| crystal | symmetry | case | theory | result |
|---|---|---|---|---|
| CdK2PbRb2SnZn | Cm, monoclinic | (2,2) superlattice | DFT-PBEsol | atomic volume 37.8 Å³/atom |
| Cu6InSn | P4/nmm, tetragonal | (2,2) superlattice | DFT-r2SCAN | E_form 0.04 eV/atom |